With PBEsol, we obtain for Al on Ag's site at the 1/2⟨110⟩ edge dislocation in Ag (space group Fm-3m) (Burgers vector 1/2⟨110⟩, line along ⟨112⟩, glide plane (111), one defect per 9.9 Å of line) (remark: the same calculation in r2SCAN missed its lab check) an Eb to the dislocation, positive if attractive of 0.11 eV. Calculations on the etch step (*O)SiCl3 + HCl(g) + H2O(g) → *OH + H2O(g) + SiCl4(g) (HCl breaking the last Si-O back bond, with H2O as the proton's relay; once the site has reacted with 2 HCl) on (101) surface of α-cristobalite SiO2 with 4.9 chlorine atoms per square nanometer (supercell cross-section 1.63 nm²) with HSE06-D3(BJ)//r²SCAN+rVV10 with a CCSD(T) cluster correction (remark: not checked against measurements) yield an E(slab with both reactants co-adsorbed) − E(slab) − ΣE(isolated molecules) of -0.55 eV, an E_rxn (non-interacting products minus non-interacting reactants) of 0.55 eV, an energy of the adsorbed products relative to the separated reactants of -0.52 eV and a ΔE for desorbing both volatile reaction products of 1.07 eV. With r²SCAN + T-matrix and Boltzmann transport, we obtain for the point defect P(O) in zinc indium gallium oxide (ZnInGaO4) (space group R3m) (ordered model, O site with 3 Ga and 1 Zn neighbors, q = -1, defect density 1e20 cm⁻³, without phonon-carrier scattering) (remark: this method missed its lab check on dopants that give free carriers; the defect's scattering is probably a little low; the real, disordered material conducts heat much less well) a lattice thermal conductivity along the c axis at 300 K of 13.3 W/(m·K). With G0W0@r²SCAN + r²SCAN relaxation energies, we obtain for Ce on Ge's site in α-quartz GeO2 (space group P3121) (remark: less sure for a partly filled d or f shell; the host's gap may be too narrow; a doubtful quasiparticle; not converged with the cell's size; not checked against measurements) a (-/0) CTL above the VBM of 5.39 eV. With HSE06, we obtain for the point defect S(O) in ordered Hf0.5Zr0.5O2 (space group Pc) (polar orthorhombic phase, Hf and Zr in alternate (001) planes, charge -1, spin 1/2, on the O site with 1 Hf and 2 Zr at a mean 2.11 Å, about C1 symmetry, nucleus: Zr with 7 O at 2.09 to 2.22 Å, 3.19 Å from the atom with the most spin) (remark: hardly checked against measurements for such a metal; much of the isotropic part may be the PAW potential's error; the isotropic part is numerically unsure by about 3 MHz; the orbital term is left out, and may be large; the isotropic part lacks core polarization) a ⁹¹Zr isotropic hyperfine coupling constant of 34.3 MHz. Calculations on one impact of a neutral 25 eV Ar atom on fluorinated monoclinic HfO2(-111), with 18.3 F per nm², after adding 6.1 HF per nm² (at normal incidence, lateral offsets 1.12 Å from H (2.2 Å down from the top) and 0.58 Å from O (2.9 Å down from the top), surface at 0 K, at F_max on the projectile) with r²SCAN molecular dynamics (remark: the total energy wasn't well conserved; one trajectory, not a mean) yield a projectile's kinetic energy of 11.90 eV. Calculations on the reaction SiH2OC(CH3)(CHC(CH3)(O))* → acac* + SiH2* on Co/Si-terminated CoSi2(110) (acac: acetylacetonate) with RPBE//rev-vdW-DF2 yield a reaction barrier measured from the adsorbed reactant of 0.89 eV. With RPBE + dilute-defect thermodynamics, we obtain for one excess Al atom in intermetallic CuAl (space group C2/m) (on the Cu sublattice, displacing the host Cu, monoclinic cell with β = 125°) (remark: not checked against measurements) a low-temperature effective formation energy at exact stoichiometry of 0.81 eV. Calculations on the aqueous cleavage of the Si-N bond of SiF3-NHSiH3 (a cluster model of silicon nitride) by OH⁻ (4 further explicit waters, etchant at 1 mol/L, associative path) with LC-ωPBE-D3(BJ)/SMD//B3LYP-D4 (remark: this method missed its lab check) yield a free energy of the pre-reaction complex with respect to the isolated reactants at 25 °C of 12.8 kJ/mol, a Gibbs free energy at 25 °C of adduct intermediate Int1 referenced to the infinitely separated reactants of -72.3 kJ/mol, a free energy of the hydrogen-transfer transition state TS2 with respect to the isolated reactants at 25 °C of -17.8 kJ/mol, a G(INT2, adduct) − G(separated reactants) at 25 °C of -23.9 kJ/mol, a Gibbs energy ΔG at 25 °C of the third intermediate (an adduct) referenced to infinitely separated reactants of -36.5 kJ/mol and a Gibbs free energy of the product complex relative to the separated reactants at 25 °C of -94.3 kJ/mol. Calculations on a bilayer of GaSe-type GaInS2 (S-In-Ga-S from the bottom) on GaSe midway between AbbA BaaB and AbbA CbbC stacking (sites lettered from the bottom, anions in capitals, strained to a common lattice) with optB86b-vdW (remark: not checked against measurements) yield a ΔV (top vacuum − bottom vacuum) of 250.0 mV. With HSE06, we obtain for Sc/V co-substituted Pca2₁ HfO2 (Sc on 6.25% of cation sites, V on 6.25% of cation sites) (zero external stress, random alloy modelled by one Hf28Sc2V2O64 SQS) (remark: not checked against measurements; uncertain, as one strain is very soft) a VRH bulk modulus of 170 GPa and a VRH shear modulus of 86 GPa. With optB88-vdW//rev-vdW-DF2, we obtain for Zn(C2H5)2* dissociation to Zn(C2H5)* + C2H5* on C2H5-precovered Ir(111) (4.8 C2H5 nm⁻²) (cell cross-section 1.03 nm^2) (remark: the same calculation in rev-vdW-DF2 missed its lab check on clean surfaces' barriers; it may split as it lands) a reaction barrier measured from the adsorbed reactant of 0.08 eV.